First-principles data

monoclinic AsSe [P21/c], at p = 2 GPa
functional: r2SCAN+D3(BJ)
d_max from Se to its first coordination shell: 2.408 angstrom
change in cell volume: -9.497 %

monoclinic CuBSSe [Cc], at p = 16 GPa
functional: HSE06
d_max from Se to its first coordination shell: 2.008 angstrom
change in cell volume: -11.05 %

Cu3AsS2Se2 [Fmm2], +2.4% biaxial strain in the (100) plane
functional: r2SCAN
d_max from Se to its first coordination shell: 2.452 angstrom
strain perpendicular to the (100) plane: -1.859 %

monoclinic Cu2GeSe3 [Cc], +0.5% uniaxial strain parallel to [100]
functional: PBEsol
d_max from Se to its first coordination shell: 2.506 angstrom
average Poisson strain: -0.151 %

monoclinic Cu2ZnSnS3Se [Cc], +2% (001) biaxial strain
functional: r2SCAN
d_max from Se to its first coordination shell: 2.578 angstrom
strain perpendicular to the (001) plane: -1.811 %

triclinic Hf3PtSe8 [P1]
functional: HSE06+D3
d_max from Se to its first coordination shell: 2.730 angstrom

orthorhombic PbHgSe2 [Amm2], at p = 2 GPa
functional: r2SCAN+rVV10
d_max from Se to its first coordination shell: 2.983 angstrom
change in cell volume: -4.532 %

monoclinic NiSbSe4 [C2/m], at p = 0.5 GPa
functional: r2SCAN+rVV10
d_max from Se to its first coordination shell: 2.444 angstrom
change in cell volume: -1.346 %

orthorhombic Ge4SeTe3 [Pmc21], -1.5% (001) biaxial strain
functional: r2SCAN+rVV10
d_max from Se to its first coordination shell: 2.666 angstrom
strain perpendicular to the (001) plane: -0.117 %

monoclinic Cd6S2Se3Te [Cm], +1.6% (001) biaxial strain
functional: HSE06
d_max from Se to its first coordination shell: 2.708 angstrom
strain perpendicular to the (001) plane: -1.907 %

monoclinic In4S2Se3Te [Pm], at p = 1.5 GPa
functional: r2SCAN+D3(BJ)
d_max from Se to its first coordination shell: 2.698 angstrom
change in cell volume: -4.587 %

monoclinic GaSbSe [Cm], at p = 4 GPa
functional: r2SCAN+rVV10
d_max from Se to its first coordination shell: 2.452 angstrom
change in cell volume: -11.00 %

Zr2Pt2Se5Te3 [Pm], +1.6% uniaxial strain along [100]
functional: r2SCAN+rVV10
d_max from Se to its first coordination shell: 2.831 angstrom
average Poisson strain: -0.372 %

orthorhombic SnGe3Se3Te [Amm2], +2% (100) biaxial strain
functional: HSE06
d_max from Se to its first coordination shell: 3.500 angstrom
strain perpendicular to the (100) plane: -0.986 %

monoclinic Pb6S5Se [C2/m], +0.8% uniaxial strain parallel to [100]
functional: HSE06
d_max from Se to its first coordination shell: 3.064 angstrom
average Poisson strain: -0.238 %

monoclinic K2Se5 [C2/m], at p = 1 GPa
functional: HSE06
d_max from Se to its first coordination shell: 2.652 angstrom
change in cell volume: -5.118 %